Calculated properties

At the LAK on r2SCAN geometries level, an In atom (bonded to 5 O; 3.79 Å from the defect) at an O vacancy holding one H (charge +1; as H on metal; the missing O was bonded to 2 Ga and 1 Zn; nearest metals Ga at 1.7 Å, Zn at 1.8 Å, Ga at 2.1 Å, Zn at 3.6 Å and In at 3.6 Å) in amorphous phase of InGaZnO₄ (3 K/ps quench) (remark: such values missed their lab check, which had only other elements; a learned potential made the glass; includes a lasting rearrangement of the glass) shows an indium-115 quadrupolar coupling C_Q of 136 MHz.